According to HSE06+D3(BJ), a tantalum atom occupying a titanium lattice site in S6SnTiZr (No. 156) (1 in 4) (remark: doubtful) has a theoretical largest energy gap near the Fermi level of 0.785 eV and a net spin magnetic moment per cell of 0.998 μB.
At the DFT-r2SCAN level, P4Sr (No. 14) shows a theoretical largest energy gap near the Fermi level of 0.430 eV and a theoretical occupied-unoccupied gap of 0.430 eV.
According to DFT-HSE06, a neutral missing oxygen atom (3-fold site) in CuO5Ti2 (No. 15) (32-atom cell) (remark: doubtful: the result may owe much to the strain of another method's geometry) has a theoretical largest energy gap near the Fermi level of 0.825 eV and a theoretical occupied-unoccupied gap of 0.825 eV.
At the DFT-HSE06 level, a rhodium atom occupying a silicon lattice site (site 5 of 5) in CSi (No. 156) (1 in 20) (remark: doubtful: the moment doesn't fit the electron count, so bands are partly filled on this k-mesh) shows a theoretical largest energy gap near the Fermi level of 1.171 eV, a theoretical occupied-unoccupied gap of 0.000 eV, a net spin magnetic moment per cell of 0.500 μB and a largest on-site spin moment of 0.307 μB. Measurements on undoped CSi (hexagonal, P63mc) find a band gap of 3.26 eV.
According to DFT-HSE06, a neutral O vacancy (site 4 of 6) in a sheet of HBiSe2O6 (30-atom cell) has a theoretical largest energy gap near the Fermi level of 3.495 eV and a theoretical occupied-unoccupied gap of 3.495 eV.
At the DFT-r2SCAN level, a cadmium atom occupying an indium lattice site (site 2 of 5) in As3GaIn5P3 (No. 6) (1 in 10) shows a theoretical largest energy gap near the Fermi level of 0.260 eV and a theoretical occupied-unoccupied gap of 0.000 eV.
According to DFT-HSE06, a neutral Cd-on-Mg antisite in Mg2Cd2S3Se (Cmmm) (32-atom cell) has a theoretical largest energy gap near the Fermi level of 0.965 eV and a theoretical occupied-unoccupied gap of 0.965 eV.
According to DFT-HSE06, Ba3O9SnTi2 (No. 35) has a theoretical largest energy gap near the Fermi level of 3.996 eV and a theoretical occupied-unoccupied gap of 3.996 eV.